Computed values

crystal & symmetry & case & theory & remark & result \\
\hline
TiN(001)/m-ZrO2(010)/TiN(001) stack & - & Ti atom (bonded to 5 N at 2.05 to 2.16 Å; 2.1 Å from the defect's centre; in the electrode's outer plane) at an O vacancy (2.0 Å into the monoclinic ZrO2(010) from the electrode's outer plane) in a stack & r2SCAN & one small model of the interface; the stack has a lower, rebuilt form; the stack's own moments are left out & Bader charge of Ti (ground state) 1.52 e \\
clean TiN(100) surface & - & surface Ti atom (bonded to 5 N, and to Cl of the adsorbate; 0.1 Å above the adsorbate-free surface's top heavy atom; one of 2 alike) beside the adsorbed product of the step TiCl3* → TiCl2* + Cl* (earlier: TiCl4 dissociates at its bond to Cl), coverage 0.86 per nm² & r2SCAN on r2SCAN+rVV10 geometries & the product may have lower forms & Bader charge of Ti (ground state) 1.94 e; Bader charge of Ti (with the core hole, counting its charge) 1.56 e \\
Mo2C & Pbcn & diffusion of interstitial titanium, axes a < c < b & r2SCAN & - & Bader charge of Ti (at the transition state) 1.10 e; magnetic moment of Ti (at the transition state) 0 μB; relaxation volume (at the transition state) 16.1 Å³; shortest Ti-C distance (at the transition state) 2.27 Å; shortest Ti-Mo distance (at the transition state) 2.31 Å \\
anatase TiO2(101) fluorinated to 5.2 terminal and 5.2 bridging F per nm² & - & surface Ti atom (bonded to 2 F and 4 O, and to O of the adsorbate; 1.5 Å below the adsorbate-free surface's top heavy atom) beside intact adsorbed EtOH, coverage 0.86 per nm² & r2SCAN on r2SCAN+rVV10 geometries & - & Bader charge of Ti (ground state) 2.38 e \\
hydroxylated (-111) surface of monoclinic ZrO2 with 4.5 bridging OH groups per nm² & - & Ti atom (bonded to 4 Cl, and to 2 O of the surface) of intact adsorbed TiCl4, coverage 0.75 per nm² & r2SCAN on r2SCAN+rVV10 geometries & a bond of the surface opens & Bader charge of Ti (ground state) 2.16 e \\